Calculated properties

With r²SCAN, we obtain for Al replacing Ni at an asymmetric grain boundary of CsCl-type NiAl (Σ = 75, boundary planes (3 -4 0) and (2 -11 10), misorientation angle 52.2°) (6.5 antisites per square nanometer, most stable of the structures examined) (remark: not checked against measurements; may depend on the cell's size) an average ΔE_seg per antisite with respect to substitution in bulk NiAl (negative values favor segregation) of -1.15 eV.